{"formula": "orthorhombic HfTi₂IrAu₂Al₃", "sg": "#38", "xc": "r²SCAN", "mean Bader basin volume V_Bader of Hf [Å3]": 14.0, "mean Bader basin volume V_Bader of Ti [Å3]": 10.9, "mean Bader basin volume V_Bader of Ir [Å3]": 34.2, "mean Bader basin volume V_Bader of Au [Å3]": 30.4, "mean Bader basin volume V_Bader of Al [Å3]": 7.1}